harmonic transition-state theory on rev-vdW-DF2 gives CH3NCH* → CH3N* + CH* on Si-terminated CoSi2(111) with 13.5 preadsorbed Si atoms/nm² (1.12 nm² cell) (remark: this method missed its lab check on clean surfaces' barriers; the surface itself rearranges) a log10(kf/s⁻¹) at 200 °C of 0.3, a log10(kf/s⁻¹) at 300 °C of 2.5, a log10(kf/s⁻¹) at 400 °C of 4.1 and a 300 °C reverse rate constant per site at unit coverages, log10(k/s⁻¹) of -4.7. HSE06 (partly with r2SCAN force constants) + T-matrix and Boltzmann transport gives F on O's site in β-Ga2O3 in C2/m (threefold (two octahedral Ga neighbors) O site, charge +1, no free-carrier scattering, 1e20 defects/cm³) (remark: the same calculation in r2SCAN missed its lab check on dopants that give free carriers; the defect's scattering is probably a little low; the longest shear waves are probably too slow) an average inverse relaxation time for phonon-defect scattering at 1 THz (force-constant change ΔK only) of 0.088 ns⁻¹. r2SCAN+rVV10//rev-vdW-DF2 gives cyclo[CCHCHCHCHCH]* → cyclo[CCCHCHCHCH]* + H* on Ru(10-11) (remark: the same calculation in rev-vdW-DF2 missed its lab check) a forward barrier Ea,fwd, referenced to the adsorbed reactant of 0.50 eV. DFT-r2SCAN gives Cl substituting for Co at the coincidence interface of Si-terminated CoSi2(111) with Ti(0001) (substituting for Co 1.6 Å from the interface plane, one solute atom per 0.86 nm², matched at 7:12 surface cells, rotated by 10.9°, Ti strained by -2.2% and -2.2%) (remark: not checked against measurements; an idealized interface, with no sites tried inside the Ti; the partner has distorted; a lower, rearranged form isn't counted; the host has moments that may be an artifact; the interface was relaxed in a higher electronic state) a ΔE_seg from a substitutional site in bulk CoSi2 (negative = attractive) of -0.49 eV. DFT-HSE06 predicts that a substitutional B impurity at the P site (BP) in 3C-GaP (remark: may be too deep) has a full width at half maximum of the emission band at 300 K for electron capture at charge -1 of 0.30 eV. DFT-HSE06 predicts that N occupying the oxygen site in amorphous 3:1:1 In-Ga-Zn oxide (at an O site originally bonded to Zn at 2.00 Å, Zn at 2.06 Å, In at 2.12 Å, In at 2.21 Å) (remark: a learned potential made the glass; not checked against measurements, and a related check on crystals missed; a single hole may be bound too weakly; one site in one model) has a (+1/0) thermodynamic transition level below the conduction band edge of 0.43 eV, a (0/−1) thermodynamic transition level below the conduction band edge of 0.69 eV, a (+1/0) thermodynamic transition level above the valence band edge of 1.69 eV and a (0/−1) thermodynamic transition level above the valence band edge of 1.43 eV. DD-r2SCAN predicts that a substitutional Be impurity at the Si site (BeSi) in zinc-blende SiC (in its lowest form at each charge) (remark: not checked against measurements) has an elastic dipole P at charge -2, Fermi level at the valence band maximum, with Pij = P δij (positive for expansion of the host) of -0.2 eV. LAK on r2SCAN geometries predicts that an O atom (bonded to 2 In and 1 Ga; 3.83 Å from the defect) at an O vacancy (charge +2; the missing O was bonded to 4 In; nearest metals In at 2.2 Å, In at 2.2 Å, In at 2.7 Å, In at 3.4 Å and In at 3.7 Å) in In-Ga-Zn oxide (amorphous, 4:1:1 metal atomic ratio) (remark: such values missed their lab check; a learned potential made the glass; includes a lasting rearrangement of the glass) has a ¹⁷O quadrupolar coupling constant C_Q of 6.03 MHz. RPBE//r2SCAN+rVV10 predicts that the etch step (*Ge)2(*SiCl)SiCl + Cl2(g) → (*Ge)2SiCl2 + *SiCl2 (Cl2 breaking the Si-Si dimer bond; Ge in place of two of the site's Si neighbours) on Cl-terminated Si(100)-(2×1), one Cl per dimer atom (1.18 nm² cell) (remark: not checked against measurements) has an adsorption energy before reaction (negative if bound) of 0.11 eV and a ΔE from the separated reactants to the product of -0.02 eV. DFT (LDA) predicts that the polar o-phase of Hf0.5Zr0.5O2 (Pca2_1) with Si substituting 3.12% of the cations and 3.12% of the O sites left vacant without charge compensation (stress-free, one quasi-random Zr16Hf15SiO62 cell, single domain, axis 1 the long one and 3 along the polarization as counted from fluorite) (remark: not checked against measurements) has a C44 of 85 GPa, a C55 of 93 GPa and a C66 of 113 GPa. DFT-HSE06 predicts that Li in an interstitial position (Li_i) in α-Si3N4 (remark: the carriers may be the host's own; a lower state may be missing; a further charge may be stable; this method missed its lab check) has a sole stable charge state of 1 e. DFT-r2SCAN predicts that an O atom (neighbours Zn at 1.92 Å (which has 4 O), Ga at 1.94 Å (4 O), Zn at 1.96 Å (4 O); 2.64 Å from the defect) at an O vacancy holding one H (charge -1; as H on metal; the missing O was bonded to 2 Ga and 1 Zn; nearest metals Ga at 1.9 Å, Zn at 2.1 Å, Ga at 2.7 Å, Ga at 3.1 Å and Zn at 3.4 Å) in amorphous InGaZnO4 (remark: not checked against measurements; a learned potential made the glass; it may ionize in a larger cell; metals trap two of the electrons, and in HSE06 such forms are almost never as stable as charge +1; without the cell's charged background, about 0.2 eV higher per unit of positive charge; with the core hole its sign may differ) has an O 1s XPS binding energy shift (initial-state approximation) referenced to the mean of all O sites in the defect-free film of -0.56 eV and an O 1s binding energy shift in the initial-state approximation, relative to the same atom without the defect of -1.26 eV. ωB97X-D3(BJ) gives gaseous CHCl=CHCl⁻ (doublet, much stretched, anion of: (Z)-1,2-dichloroethylene) a ZPE of 0.803 eV, an ω_min (harmonic) of 8 cm⁻¹ and a maximum harmonic wavenumber ν̃_max of 3292 cm⁻¹. CCSD(T)//ωB97X-D3(BJ) gives the CHBrI + I⁺ + 2e⁻ channel in the electron ionization of gas-phase CHBrI2 a 0 K thermochemical threshold energy of 12.14 eV. rev-vdW-DF2//r2SCAN+rVV10 predicts that a full inhibitor layer of chlorotrimethylsilane (bound by SiMe3Cl + H* → SiC3H9* + HCl) on non-crystalline Al2O3 with 7.2 surface OH groups per square nanometer (1.11 nm² cell, 2.7 molecules per nm²) (remark: r2SCAN+rVV10 missed its lab check on layers' densities and losses; one patch of a glass that a learned potential made; the slab has a lower form) has an average reaction energy per molecule of -0.29 eV and a reaction energy for re-adsorption of the most weakly bound molecule of -0.22 eV. PBE0-D3(BJ)//ωB97X-D3(BJ) predicts that the reaction Co(SiCl3)(g) + e⁻ → Co⁺(g) + SiCl3(g) + 2e⁻ (remark: not checked against measurements) has a 0 K thermochemical threshold energy of 10.21 eV.